Formula & Symmetry & Method & Calculated minimum direct energy gap [eV] \\
\hline
Al$_{2}$CaSe$_{4}$ & Ama2 & HSE06 & 3.96 \\